First-principles data

## gaseous aluminium trifluoride (AlF3), Al atom (bonded to 3 F), isolated molecule
r2SCAN+rVV10 results
bonded Al–F distance: 1.63 angstrom

## F/a-Al2O3 at 7.2 F atoms nm⁻², surface Al atom (bonded to F and 4 O, and to O of the adsorbate; 1.7 Å below the adsorbate-free surface's top heavy atom) beside intact adsorbed EtOH, coverage 0.90 per nm²
r2SCAN+rVV10 results
remark: one small patch, and a learned potential made the glass; the surface is metastable, as it has a lower form
bonded Al–F distance: 1.82 angstrom
length of the shortest aluminum–oxygen bond: 1.84 angstrom
distance from Al to its farthest bonded O neighbor: 2.11 angstrom
Al–O bond length to the adsorbate: 1.91 angstrom